Computed values

Crystal; Space group; System; Functional; Surface energy [J/m2]
Ti4MoIr5; P4/mmm; (110) surface, 4.0 Å film; r2SCAN; 2.40